| crystal | symmetry | case | theory | remark | result |
|---|---|---|---|---|---|
| orthorhombic ThPd2 | Cmcm | - | DFT (r2SCAN) | - | E_hull (compound itself excluded from the hull) 30 meV atom⁻¹; density of states at the Fermi level 0.59 per eV per atom |
| beryllium-doped GaAs with a dopant concentration of 10^20 cm⁻³, grown at 900 °C and anion share 0.65 | - | - | r2SCAN | in holes, at the solubility limit | log₁₀ of the upper limit on doping in cm⁻³ 20.70 |
| rhombohedral Pb3I4Br2 | R-3m | point defect Bi_Pb | r2SCAN+rVV10, against HSE06's band edges | - | depth ΔE of the deepest defect level from the closer of E_c and E_v 0.65 eV; donor charge transition level below the conduction-band edge 0.65 eV; acceptor level above the VBM 2.25 eV |
| MgTe incorporating 17% ZnTe and 10^15.8 nitrogen atoms per cm³, grown at 700 °C with anion share 0.7 under a hydrogen pressure of 10^0 bar and subsequently heat-treated at 600 °C | - | - | HSE (33% exact exchange) defect energies in mass action | an upper limit | log10(compensating charge concentration [cm^-3]) 12 |